Simulation summary

Crystal, Space group, System, Functional, Remark, Heat of formation [eV per atom]
Cu3In, P63/mmc, -, r²SCAN, -, -0.01
LaYC4, P4/nmm, "SL with (m, n) = (2, 2)", r2SCAN-L, -, -0.41
TaMo2, Fd-3m, -, r²SCAN, -, 0.04
Ta2Ni3, P4/nmm, -, MACE-MPA-0 (machine-learned potential), -, -0.28
Ca2Pb2AsP, P4mm, -, HSE, -, -0.72
MgGeSbAs, P-4, "SL with (m, n) = (2, 2)", r²SCAN, -, -0.23
SiGeSe2S2, P21, 2 + 2 superlattice, rVV10, -, -0.43
Sb3TeS, P2/m, 1 + 1 superlattice, SCAN+rVV10, doubtful: it includes the strain energy of another functional's geometry, -0.05
FeAuGa2, Pmma, -, HSE, doubtful: it includes the strain energy of another functional's geometry, 0.02
Rh3Sn, Pm-3m, -, DFT-LDA, doubtful: it includes the strain energy of another functional's geometry, -0.22
Hf2RhAu3, P4mm, -, r²SCAN, -, -0.74
TaCoIr, Pmma, "SL with (m, n) = (2, 2)", r²SCAN, -, -0.38
AgCuIn2, P-6m2, -, SOGGA, -, 0.08
MnCo3, P4/mmm, -, r²SCAN, doubtful: it includes the strain energy of another functional's geometry, -0.11
ScAlO3, Pm-3m, -, GGA-PBEsol, -, -2.99
SrCaPd2Ga, P2, "SL with (m, n) = (2, 2)", GGA-PBEsol, -, -0.70